When a surface Ir atom (bonded to 9 Ir, and to O of the adsorbate; 0.1 Å above the adsorbate-free surface's top heavy atom; one of 2 alike) beside intact adsorbed O2 on bare Ir(111) slab (surface coverage 0.98 nm⁻²) is calculated with PBEsol ΔSCF on r²SCAN+rVV10 geometries, the core-level Ir 4f7/2 binding energy (from the Fermi level, calibrated to one measured line) is 60.84 eV and the core-level Ir 4f7/2 binding-energy shift (relative to the substrate's own line) is 0.03 eV.